1. tetragonal Gd2Ba2O5 in P4mm, tetragonal: r2SCAN electron DOS effective mass 0.79 m0, effective density of states for electrons at T = 300 K 1.7e+19 cm^-3, energy separation to the next conduction band of the same spin 0.26 eV, hole effective mass 1.0 m0, hole density-of-states effective mass 6.8 m0, hole effective density of states (Nv) at 300 K 4.4e+20 cm^-3
2. monoclinic PuPb2TlBr8 in P2/m, monoclinic: r2SCAN+U nearest-neighbour bond length d(Pu–Br) 2.88 Å, nearest-neighbour bond length d(Pb–Br) 2.95 Å, nearest-neighbour bond length d(Tl–Br) 3.25 Å
3. tetragonal AuPtHf in P4/mmm, tetragonal: r2SCAN real permittivity ε′ at 633 nm 12, Im(ε) at 633 nm 8.7
4. BaPd3As2 in C2/m: r2SCAN colour parameter L* 73, CIELAB a* (+ red, − green) 2, b* 5, chroma (C*ab) 6
5. triclinic Ba3P2Se4O4 in P-1, triclinic: r2SCAN C11 70.1 GPa, C12 18.9 GPa, C13 23.3 GPa, C22 72.0 GPa, C23 21.0 GPa, C33 58.0 GPa
6. Ga2SnS4 in Cccm: r2SCAN nearest-neighbour bond length d(Ga–S) 2.27 Å, nearest-neighbour bond length d(Sn–S) 3.05 Å
7. cubic Fe4MnZnO8 in F-43m, cubic: r2SCAN+U Mn atomic magnetic moment μ(Mn) -3.92 μ_B, Fe atomic magnetic moment μ(Fe) 4.00 μ_B
8. tetragonal Zn5Ir2Ni in I4/mmm, tetragonal: r2SCAN electron occupation of the 3d subshell per nickel atom 9.1, occupied Ni 3d band centre relative to EF -1.65 eV, electron occupation of the 5d subshell per iridium atom 8.6, occupied Ir 5d band centre relative to EF -2.89 eV, electron occupation of the 3d subshell per zinc atom 10, occupied Zn 3d band centre relative to EF -7.64 eV
9. tetragonal Zn2CoSc3 in P4/mmm, tetragonal: r2SCAN nearest-neighbour bond length d(Sc–Co) 2.75 Å, nearest-neighbour bond length d(Sc–Zn) 2.88 Å
10. monoclinic CsAsSe3 in P21, monoclinic: HSE06 computed band gap Eg 2.08 eV
11. tetragonal BiLiO2 in P4/nmm, tetragonal: r2SCAN+rVV10 VB1–VB2 splitting 0.00 eV
12. rhombohedral Pt6Ca3SiB2 in R-3m, rhombohedral: r2SCAN ωp 4.22 eV, RMS Fermi velocity 5.96 ×10⁵ m/s, product of electrical resistivity ρ and carrier mean free path λ 17.2 ×10⁻¹⁶ Ω m², minimum unscreened plasma frequency 3.73 eV, plasma frequency along the direction where it is highest 5.06 eV, figure of merit ρλ along the optimal transport axis 11.8 ×10⁻¹⁶ Ω m²
13. triclinic C20H32CoN6O12 in P-1, triclinic: r2SCAN+rVV10 total magnetic moment per atom 0.04 Bohr magnetons per atom
14. Ta3Si2 in P4/mbm: r2SCAN real permittivity ε′ at 633 nm -0.54, Im(ε) at 633 nm 22
15. monoclinic ZrSc5As6 in C2/m, monoclinic: r2SCAN C44 79.3 GPa, C55 78.8 GPa, C66 65.5 GPa, C15 -18.9 GPa, C25 19.3 GPa, C35 0.1 GPa
16. orthorhombic SnBa2TeSe5 in Cmc21, orthorhombic: r2SCAN+rVV10 N(EF) with SOC 0.12 per eV per atom
17. triclinic C10H11N3O2 in P-1, triclinic: r2SCAN+rVV10 electron DOS effective mass 9.1 m0, effective density of states for electrons at T = 300 K 6.9e+20 cm^-3, energy separation to the next conduction band 0.21 eV, hole effective mass 3.3 m0, hole density-of-states effective mass 3.9 m0, hole effective density of states (Nv) at 300 K 2e+20 cm^-3
18. triclinic GaCuI3Br in P1, triclinic: r2SCAN+rVV10 hole mass along an axis tilted 13° from [11−1] 1.3 m0, hole mass along an axis tilted 20° from [111] 2.6 m0, hole mass along an axis tilted 22° from [1−10] 4.5 m0
19. orthorhombic Rh5Ru3 in Pmm2, orthorhombic: r2SCAN mean net atomic charge of Ru from Bader analysis 0.11 e, mean net atomic charge of Rh from Bader analysis -0.06 e
20. orthorhombic CrTi2Ge6 in C222, orthorhombic: r2SCAN electron occupation of the 3d subshell per titanium atom 3.1, occupied Ti 3d band centre relative to EF -1.75 eV, electron occupation of the 3d subshell per chromium atom 5.1, occupied Cr 3d band centre relative to EF -2.02 eV, electron occupation of the 4s subshell per germanium atom 1.4, occupied Ge 4s band centre relative to EF -8.50 eV
21. orthorhombic IrY3B7 in Cmcm, orthorhombic: r2SCAN N(EF) with SOC 0.21 per eV per atom, cohesive energy per atom with spin-orbit coupling (SOC) 6.30 eV/atom
22. Pd6CuZn2 in P42/mnm: r2SCAN computed band gap Eg 0.00 eV
23. orthorhombic MnLuCsS3 in Cmcm, orthorhombic: r2SCAN+rVV10 effective mass of electrons along the crystallographic c axis 1.4 m0, electron effective mass along a 2.1 m0, electron mass parallel to the b-axis 21 m0
24. MgPt4Zn8 in I4/mmm: r2SCAN abs. cross section per particle volume (small sphere in water, 400–700 nm) 27 μm²/μm³, abs. cross section per particle volume (small sphere in water, 700–1350 nm) 4.4 μm²/μm³
25. Y2Ge2O7 in P43212: r2SCAN shifted to the HSE06 gap long-wavelength refractive index 1.81, optical permittivity ε_opt 3.29, optical constant n at 589 nm 1.84, long-wavelength Δn 0.019, Δn(589 nm) 0.020, Vd 52; vs measured: refractive index 1.84
26. tetragonal SnPd2BaSb in P4/nmm, tetragonal: r2SCAN electron occupation of the 5p subshell per tin atom 2.9, occupied Sn 5p band centre relative to EF -2.59 eV, electron occupation of the 5s subshell per antimony atom 1.7, occupied Sb 5s band centre relative to EF -9.43 eV, electron occupation of the 5p subshell per antimony atom 3.7, occupied Sb 5p band centre relative to EF -3.13 eV
27. orthorhombic Sn2AlSr2 in Ibam, orthorhombic: r2SCAN nearest-neighbour bond length d(Al–Sn) 2.76 Å, nearest-neighbour bond length d(Sr–Al) 3.35 Å
28. Tl2CuPdCl6 in I4/mmm: HSE06 largest unsigned sphere-projected magnetic moment among palladium sites 0.85 μ_B, largest unsigned sphere-projected magnetic moment among copper sites 0.23 μ_B
29. KLiMnS2 in I-4m2: r2SCAN energy above the convex hull 0.0 meV per atom, cohesive energy Ec 3.70 eV/atom, density ρ 2.57 g/cm³
30. cubic TaDyBa2O6 in Fm-3m, cubic: r2SCAN (remark: 4f levels left out) energy above the convex hull 0.0 meV per atom, density ρ 7.83 g/cm³, DFT+SOC formation energy -3.472 eV/atom
31. monoclinic V3SrTl2F12 in C2/m, monoclinic: r2SCAN+U total spin moment M_spin with spin–orbit coupling (SOC) 2.99 μB per formula unit
32. tetragonal PtFr2O2 in I4/mmm, tetragonal: r2SCAN+rVV10 electron DOS effective mass 21 m0, effective density of states for electrons at T = 300 K 2.4e+21 cm^-3, energy separation to the next conduction band of the same spin 0.00 eV, hole density-of-states effective mass 38 m0, hole effective density of states (Nv) at 300 K 5.9e+21 cm^-3, energy separation to the next valence band of the same spin 0.00 eV